Calculated properties

L21 ZnCo2Ge was studied in PBE, where its magnetic moment per atom equals 0.09 Bohr magnetons per atom.